Simulation summary

crystal, symmetry, method, remark, bulk modulus [GPa]
Li3NbO4, "I-42m, #121", GGA-PBEsol, -, 63
Y2ZrZn, "P4mm, #99", GGA-PBEsol, -, 59
In2AsPSe6Te2, "P1, #1", PET-OMat-S (machine-learned potential), -, 13
CaAl2Se4, "I422, #97", GGA-PBEsol, -, 38
In3YSb2S6, "Cm, #8", MACE-MPA-0 (machine-learned potential), -, 33
Mg4ZnSe5, R-3m, GGA-PBEsol, -, 68
MgSn3O4, "Amm2, #38", rVV10, -, 34
Pd2PtTeS4Se, "P1, #1", rVV10, -, 58
ZrPdNiSi2, "I-4m2, #119", HISS, -, 187
InAlPSb, P2221, MACE-MPA-0 (machine-learned potential), -, 59
TaNi2Al3, P4/mmm, GAM, -, 160
LiVCoAl, "F-43m, #216", PET-OMat-S (machine-learned potential), -, 132
Sr2ZrPbO6, "P2_1/c, #14", SevenNet-0 (machine-learned potential), -, 125
Ga5PAs4, I-4m2, PET-OMAD-S+D3(BJ) (machine-learned potential), -, 73
NaCd2AlS4, "I-42m, #121", GGA-PBEsol, -, 51
VTaNbC3, P4mm, PET-OMat-S (machine-learned potential), -, 294
Pd6In3HfGa2, "Cmmm, #65", GGA-PBEsol, -, 146
ordered Ga0.5Al0.5P0.5As0.5, "R3m, #160", r²SCAN, -, 81
AlRuGa, Cmcm, MACE-MPA-0 (machine-learned potential), -, 159
AgHgInSe3, "Cm, #8", GGA-PBEsol, -, 53
CdTiTeO6, "P312, #149", GGA-PBEsol, -, 123
Ti3Mo, "Cmmm, #65", GGA-PBEsol, -, 144
NiCo2Sn2, "P-6m2, #187", GGA-PBEsol, not the ground state, 151
Mg4SSe2Te, C2/m, PET-OMAD-S (machine-learned potential), -, 58